Simulation summary

r²SCAN predicts that iridium in place of an palladium atom in amorphous Pd78Cu6Si16 (averaged over the different sites) (remark: not checked against measurements; a learned potential made the glass; sites were chosen for an easy hop of the host's atom) has a binding energy to a neighbouring Pd vacancy (positive if they attract) of -0.04 eV and a barrier to hop into a neighbouring Pd vacancy of 0.54 eV.